Simulation summary

BaCuP in P6₃/mmc, hexagonal, r2SCAN structure / r²SCAN + spin-orbit coupling / ρ₀λ product along a (constant mean free path approximation) 88.3 ×10⁻¹⁶ Ω m² / ρ₀λ product along c (constant mean free path approximation) 179 ×10⁻¹⁶ Ω m² / ρλ product (constant mean free path, from the direction-averaged conductivity) 106 ×10⁻¹⁶ Ω m²
the reaction CH3C(CH3)N* + O* → CH3C(CH2)N* + OH* on Mo(321) / harmonic transition-state theory on r²SCAN+rVV10//rev-vdW-DF2 (remark: the same calculation in rev-vdW-DF2 missed its lab check on barriers) / log10 of the forward rate coefficient in s⁻¹ per surface site at 200 °C, for unit coverages of the reactants 2.0 / log10 of the forward rate coefficient in s⁻¹ per surface site at 300 °C, for unit coverages of the reactants 3.8 / log10 of the forward rate coefficient in s⁻¹ per surface site at 400 °C, for unit coverages of the reactants 5.1 / log10 of the site-normalized backward rate constant in s⁻¹ at unit coverages, 300 °C 3.4
isolated system of one neutral nitrogen atom and one neutral potassium atom, lowest electronic state found, head-on collision, by centre-of-mass energy / scalar-relativistic CCSD(T) (remark: not checked against measurements) / distance of closest approach r0 at E = 1000 eV 0.3341 Å / distance of closest approach r0 at E = 3000 eV 0.2023 Å
HfO2 in Pca21, vacancy of O next to a vacancy of O, in its lowest form at each charge / HSE06 hybrid DFT (remark: an unsure charge correction; its two charges lie on unlike sites or axes; not checked against measurements) / dε(-2/-4)/dP, referenced to the VBM 19 meV/GPa / ∂(E_CBM − ε(-2/-4))/∂P -10 meV/GPa
layered hexagonal (held flat) ZnO with Mg on 66.7% of the cation sites, clamped to the wurtzite phase's (0001) plane at 0% biaxial strain, one quasi-random Mg32Zn16O48 cell / r²SCAN+rVV10 / volume per cation 20.63 Å3 / lattice constant ratio (c/a) 1.378 / (σxx + σyy)/2 with z along the plane normal, tensile positive -23.3 GPa
amorphous In-Ga-Zn-O (In:Ga:Zn = 1:2:1), Ga atom (bonded to 4 O; 3.85 Å from the defect) at an O vacancy (charge 0; the missing O was bonded to 1 In, 2 Ga and 1 Zn; nearest metals Ga at 1.6 Å, In at 1.7 Å, Ga at 2.1 Å, Zn at 2.5 Å and Zn at 3.6 Å) / r2SCAN meta-GGA (remark: not checked against measurements; a learned potential made the glass; with the core hole its sign may differ) / ΔEB(Ga 1s, initial state) with respect to the pristine-film Ga average -0.05 eV / change in the atom's initial-state Ga 1s binding energy on introducing the defect 0.11 eV
amorphous Ga-Zn mixed oxide with a molar Ga-to-Zn ratio of 1:5, O atom (bonded to 1 Ga and 3 Zn at 1.81 to 2.20 Å), defect-free, quenched sample 1 / LAK on r²SCAN geometries (remark: such values missed their lab check; a learned potential made the glass) / ¹⁷O quadrupole coupling constant (C_Q) 3.17 MHz
free-standing (110) film of 8 cation layers cut from zinc blende (F-43m) AlN, indexed on a 4.4 × 4.4 × 4.4 Å cell, bare / HSE06 on r²SCAN+rVV10 geometries (remark: not checked against measurements; the k-mesh can miss a band edge) / electron affinity (EA) based on the bulk conduction band edge, averaged over the top and bottom surfaces 2.38 eV
gas-phase reaction Co(allyl)(CO)3 → Co(allyl)(CO)2 + CO / PBE0-D3(BJ) / d(Co-C) to the leaving ligand in the reactant 1.797 Å / total Wiberg-Mayer bond order to the leaving ligand 0.64 / relaxed force constant of the cleaved bond, before cleavage 248 N/m / Bader charge of the leaving ligand in the reactant -0.16 e / De (frozen fragment geometries) 164 kJ mol⁻¹
ScRu₃C in Pm-3m, cubic, r2SCAN structure / r²SCAN + spin-orbit coupling / ρ₀λ product (constant mean free path approximation) 13.1 ×10⁻¹⁶ Ω m²
isolated system of one neutral niobium atom and one neutral bismuth atom, lowest electronic state found, relative to the separate atoms / scalar-relativistic Hartree-Fock (remark: not checked against measurements) / interatomic potential energy U(r) at r = 0.4 Å 7812.1 eV / interatomic potential energy U(r) at r = 0.45 Å 5468.3 eV / interatomic potential energy U(r) at r = 0.5 Å 3930.6 eV / interatomic potential energy U(r) at r = 0.6 Å 2184.8 eV / interatomic potential energy U(r) at r = 0.7 Å 1285.7 eV / interatomic potential energy U(r) at r = 0.8 Å 772.2 eV
the gas-phase reaction BMe2(iBu) → BHMe2 + Me2C=CH2 / ωB97M-V//PBE0-D3(BJ) (remark: not checked against measurements) / enthalpy change of the reaction at 298 K 118.5 kJ mol⁻¹ / reaction Gibbs free energy at 298 K and 1 bar 68 kJ mol⁻¹ / reaction Gibbs free energy at 500 K and 1 bar 32 kJ mol⁻¹ / reaction Gibbs free energy at 700 K and 1 bar -3 kJ mol⁻¹
zinc-blende SiGe in F-43m, Ag on Si's site, an ordered alloy, in its lowest form at each charge / r2SCAN meta-GGA (remark: the spin is unsure; not checked against measurements) / P_min (q = -1, EF at VBM), lowest principal value of the elastic dipole tensor Pij (P > 0 for expansion) 1.3 eV / intermediate principal value of the force dipole tensor (elastic dipole, positive for dilation of the crystal) in the -1 charge state, EF at the valence band top 1.5 eV / highest elastic dipole principal value for the defect with charge -1, Fermi level at the top of the valence band (expansion positive) 7.9 eV
the gas-phase reaction WCl5(NEt2) → WCl5 + NEt2 / a collision-limit estimate on CCSD(T)//PBE0-D3(BJ) (remark: not checked against measurements; spin-orbit coupling is treated only roughly) / log10(k∞,max/s⁻¹) at 200 °C -4.0 / log10(k∞,max/s⁻¹) at 300 °C 0.1 / log10(k∞,max/s⁻¹) at 400 °C 3.1
a-InGaZnO₄ obtained at a quenching rate of 270 K ps⁻¹, In atom (bonded to 6 O at 2.06 to 2.56 Å), defect-free, quenched sample 3 / r²SCAN with semicore states (remark: such values missed their lab check, which had only other elements; a learned potential made the glass) / nuclear quadrupole interaction constant C_Q(¹¹⁵In) 45 MHz
SiH₃CH₃/t-WSi₂(112) (Si-terminated) / rev-vdW-DF2 / change in zero-point energy upon adsorption 0.01 eV / net charge of the adsorbed species by Bader analysis -0.03 e / work-function difference between the surface with and without the adsorbate, one adsorbate per 1.24 nm² -0.08 eV / highest unscaled harmonic adsorbate frequency ω_max 3022 cm⁻¹
amorphous Ga2O3, H on metal at an O vacancy holding two H (charge 0) / HSE06 on r²SCAN geometries (remark: such values missed their lab check, which had only other elements; a learned potential made the glass) / ²H nuclear quadrupole coupling constant C_Q (mean absolute value, 8 sites) 0.079 MHz / ²H C_Q magnitude (min. of 8 sites) 0.052 MHz / unsigned quadrupolar coupling C_Q of the ²H nucleus, greatest value among 8 sites 0.108 MHz / spread (1 s.d.) in the absolute value of the nuclear quadrupole coupling constant C_Q of ²H among 8 sites 0.018 MHz
amorphous TiO₂ surface with an OH density of 4.1 nm⁻², inhibitor layer of acetylacetone (enol) (bound by Hacac + OH* → C5H7O2* + H2O), 1.46 nm² cell / r²SCAN+rVV10 (remark: this method missed its lab check on layers' densities and losses; one patch of a glass that a learned potential made; sensitive to the site) / θ_sat, until sites run out or further molecules gain over 1.0 eV less than the first 2.0 molecules per nm²
tetragonal Mo₅Si₃ in I4/mcm, tetragonal / GGA-PBEsol (remark: not checked against measurements) / ρ₀λ product along a (constant mean free path approximation) 15.0 ×10⁻¹⁶ Ω m² / ρ₀λ product along c (constant mean free path approximation) 16.6 ×10⁻¹⁶ Ω m² / directionally averaged resistivity–mean free path product, constant-λ approximation 15.5 ×10⁻¹⁶ Ω m²
amorphous In-Ga-Zn-O (In:Ga:Zn = 1:3:2), H atom (of a hydroxyl; nearest O at 0.981 and 2.07 Å; its O has Ga at 1.88 Å (which has 4 O), Zn at 1.97 Å (4 O), Zn at 2.39 Å (5 O)) at interstitial H (charge +1; as a hydroxyl; nearest metals Ga at 2.3 Å, Zn at 2.4 Å, Zn at 2.7 Å, Zn at 2.7 Å and Ga at 3.2 Å) / LAK on r²SCAN geometries (remark: such values missed their lab check, which had only other elements; a learned potential made the glass) / ²H C_Q 0.247 MHz / quadrupole asymmetry parameter η 0.08
reaction ZrI4* + Si* → ZrI3* + SiI* on Si-terminated ZrSi2(021) (axes c < a < b) / harmonic transition-state theory on r²SCAN+rVV10//rev-vdW-DF2 (remark: the same calculation in rev-vdW-DF2 missed its lab check on barriers) / log10 of the forward rate coefficient in s⁻¹ per surface site at 200 °C, for unit coverages of the reactants 6.8 / log10 of the forward rate coefficient in s⁻¹ per surface site at 300 °C, for unit coverages of the reactants 7.7 / log10 of the forward rate coefficient in s⁻¹ per surface site at 400 °C, for unit coverages of the reactants 8.4 / log10 of the site-normalized backward rate constant in s⁻¹ at unit coverages, 300 °C 5.0
Al(CH₃)₂F on the γ-TiAl(110) surface terminated by Al / detailed balance with unit sticking on optB88-vdW//rev-vdW-DF2 (remark: the same calculation in rev-vdW-DF2 missed its lab check on binding energies) / log10 of the desorption rate constant in s⁻¹ at 200 °C 4.0 / log10 of the desorption rate constant in s⁻¹ at 300 °C 6.4 / log10 of the desorption rate constant in s⁻¹ at 400 °C 8.1
CH₃NH* dissociation to CH₂NH* + H* on the CoSi₂(110) surface exposing both Co and Si / RPBE//rev-vdW-DF2 (remark: not checked against measurements) / reaction energy at infinite separation of the adsorbed species 0.47 eV
HfSiO4 in I41/amd, Mo on Si's site, with the pure elements as reservoirs / HSE06 hybrid DFT (remark: a hybrid suits this metal reservoir poorly; not checked against measurements) / defect formation energy at mid-gap 5.64 eV / thermodynamically stable charge state at EF = E_VBM + Eg/2 1 e / formation energy E_f of the defect with charge +2 for a Fermi level at the top of the valence band -0.78 eV / formation energy E_f of the defect with charge +1 for a Fermi level at the top of the valence band 2.04 eV / formation energy E_f of the defect with charge 0 for a Fermi level at the top of the valence band 5.72 eV / formation energy E_f of the defect with charge -1 for a Fermi level at the top of the valence band 10.87 eV
gas-phase reaction SeH(OEt) → SeH2 + MeCHO / PBE0-D3(BJ) (remark: not checked against measurements) / enthalpy change of the reaction at 298 K -35.5 kJ mol⁻¹ / reaction entropy ΔSr (298 K, 1 bar) 152 J/(mol K)
gaseous Rh(EtCp)(CO), name: carbonyl(ethylcyclopentadienyl)rhodium / ωB97M-V without VV10//ωB97X-D3(BJ) (remark: a ground state's spin is unsure) / μ 1.95 D
unmodified WO₃(001) in the monoclinic phase, ordered monolayer of the carboxylic acid C13H26O2 (R-COOH → RCOO* + H*, R = dodecyl, H* on a surface anion) / BEEF-vdW on rev-vdW-DF2 geometries (remark: this kind of calculation missed its lab check; at one density or more, protons moved, so the layer isn't quite the equation's product) / more stable of the coverages 1.84 and 3.69 by energy per molecule 3.69 molecules/nm²
amorphous SiO2 of ordinary density, built by bond switching, one CH4 molecule, at one cell's bottleneck, in a ring of 7 Si and 7 O atoms, centred 2.23 Å from the nearest atom of the undisturbed glass, closest contact H to O 1.95 Å / PBE0-D3(BJ) on r²SCAN+rVV10 geometries (remark: not checked against measurements; the glass is a bond-switching model) / gas permeation barrier, taken as the maximum insertion energy along the easiest path through the glass with respect to the free gas 1.33 eV / overall diffusion barrier along the optimal minimum-energy path (MEP) through the glass, referenced to the lowest-energy site 1.53 eV
3R-Ta2CS2 in R-3m, r2SCAN structure / r²SCAN + Boltzmann transport with a constant relaxation time (remark: this method missed its lab check on Hall coefficients for a constant mean free path; without dispersion, so weakly bound layers or chains may lie too far apart; so anisotropic that a polycrystal's value can lie far from the mean; numerically unsure, as it hardly conducts in one direction) / ordinary RH at 295 K (H ∥ a, low-field limit, negative if electron-like) 3.68 ×10⁻¹⁰ m³/C / low-field ordinary RH (295 K, H ∥ c) -1.95 ×10⁻¹⁰ m³/C / ordinary Hall coefficient R0 in the weak-field limit at 295 K, averaged over directions (negative for electron-like carriers) 1.81 ×10⁻¹⁰ m³/C
aqueous [Pb(SO4)(H2O)3], distorted seesaw, singlet, ligand bound by 1 sulfuryl O; ligand, in any protonation state: sulfate / ωB97M-V/SMD//B3LYP-D4 with no outer waters / highest occupied MO energy -10.039 eV / orbital energy of the possibly diffuse LUMO 0.579 eV / implicit-solvent free energy of solvation -275.8 kJ mol⁻¹ / electric dipole moment 21.54 D
Ta₂N in P-3m1, trigonal, Cl randomly substituted for N, 6.1 per 100 lattice sites, or 18% of the N sites / LDA on PBEsol geometries (remark: many defects may have changed form on relaxing; not fully relaxed) / density of states at the Fermi level 0.47 states/(eV atom)
hydroxylated monoclinic ZrO2(-111), with 4.5 bridging OH per nm², reaction O-H* + Ru(EtCp)(NC4H4) → O-Ru(EtCp)* + pyrrole (Ru(EtCp)(NC4H4) = (ethylcyclopentadienyl)(pyrrolyl)ruthenium), 1.33 nm² cell, gas at 10 Pa / transition-state theory on HSE06-D3(BJ)//r²SCAN+rVV10 (remark: not checked against measurements) / −kB d ln k_des/d(1/T) of the gaseous product at 250 °C 1.15 eV / common logarithm of k_des in s⁻¹ for the volatile product at 250 °C 5.5